Computed values

With PBEsol, we obtain for LiSePS (Pm, #6) a compression modulus of 36 GPa.